Calculations on a neutral Hf vacancy in HfRhPdSn (F-43m) (32-atom cell) with PBEsol yield a density of states within about 0.4 eV of the Fermi level of 0.606 states/eV per atom.

Calculations on ZnAlAsS (R3m) with PET-OMAD-S+D3(BJ) (machine-learned potential) yield a volume of 20 Å³/atom.

Calculations on Co2PdNi(11-20) (P-6m2) (3.8 Å film) with PBEsol+DMFT yield a largest lasting moment of a d shell in the paramagnet of 1.717 μB and a largest instantaneous moment of a d shell of 1.913 μB.

Calculations on Li3NbO4 (Pmn2_1) with PBEsol yield a theoretical band gap of 5.2 eV.

With PBEsol, we obtain for Sr2Ag5Al3 (C222) a lattice constant a of 6.145 Å, a lattice constant b of 6.163 Å and a lattice constant c of 11.50 Å.

Calculations on a neutral zinc monovacancy (4-fold site) in Ca2Zn6Si3 (P31m) (33-atom cell, from the pure elements) with SevenNet-0 (machine-learned potential) yield a formation energy of 0.7 eV.

With PBEsol, we obtain for the (010) surface of RuCo4Ni (Amm2) (6.3 Å film) a density of states within about 0.2 eV of the Fermi level of 1.431 states/eV per atom, a spin polarisation near the Fermi level of -34.89 % and a largest spin moment on one atom of 1.967 μB.

With LDA, we obtain for Fe2AlSi(110) (P4/mmm) (3.9 Å film) (remark: doubtful: it includes the strain energy of another functional's geometry) a surface energy of 2.7 J/m2.

Calculations on a (110) film of MgAgBi (about 12 Å thick, with Au for the outermost Ag) with r2SCAN yield a work function of 4.1 eV.

Calculations on a neutral oxygen monovacancy (site 2 of 4) in YLuGe2O7 (C2) (33-atom cell, from the pure elements) with MACE-MPA-0 (machine-learned potential) yield a formation energy of 4.1 eV.

Calculations on a neutral native chlorine interstitial in SnClBr (Pnma) (24-atom cell) with optB86b-vdW (remark: doubtful) yield a net spin moment of the cell of 0.333 μB and a largest spin moment on one atom of 0.082 μB.

Calculations on BaSrCrO4(010) (P2_1/m) (11.5 Å film) with r2SCAN yield an ionization energy of 3.5 eV.

Calculations on the (100) surface of K2MgGeS4 (C2) (10.6 Å film) with PBEsol yield an ionization energy of 5.7 eV.

With PBEsol, we obtain for a nickel-on-indium substitution in InN (F-43m) (3.7% Ni) (remark: doubtful: the moment doesn't fit the electron count, so bands are partly filled on this k-mesh) a net spin moment of the cell of 2.75 μB and a largest spin moment on one atom of 1.509 μB.

With r2SCAN, we obtain for SrMn2C2(100) (I4/mmm) (3.5 Å film) a work function of 4.1 eV.

Calculations on InGaAl4Sb4As2 (Cm) with r²SCAN+D3(BJ) yield a theoretical band gap of 0.5 eV.